DFT results

Pb4Cd3TeS2Se4 (space group Cm) by DFT (PBEsol) (remark: doubtful: the cell and its end members may not have kept one structure) → E_mix (ref. Pb4Cd3S3Se4 and Pb4Cd3Te3Se4, both Cm) 0.689 meV/atom
Pb4Cd3Te2SSe4 (space group #8) by MS-B86bl (remark: doubtful: it includes the strain energy of another functional's geometry) → E_mix (ref. Pb4Cd3S3Se4 and Pb4Cd3Te3Se4, both Cm) 5.883 meV/atom